Simulation summary

1. gaseous SO2F2⁺, doublet, cation of: sulfuryl fluoride: ωB97X-D3(BJ) shortest S-O distance (center to ligand) 1.417 Å, longest S-O distance (center to ligand) 1.465 Å, S-F distance (center to ligand) 1.485 Å, F-S-F angle 100 degrees, smallest F-S-O angle 110 degrees, largest F-S-O angle 114 degrees